Calculations on Ta on Al's site in wurtzite AlN (P63mc) (charge +1, spin 1/2, about Cs symmetry, nucleus: N with 3 Al at 1.89 to 1.90 Å and 1 Ta at 2.03 Å, 2.03 Å from the atom with the most spin) with r2SCAN on HSE06 geometries yield a quadrupolar coupling constant CQ for nitrogen-14 of 0.52 MHz and a Voronoi atomic spin population ρ of 0.063 electrons.